First-principles data

VBiO₄ (C2, no. 5) by rev-vdW-DF2 => calculated minimum direct band gap 2.998 eV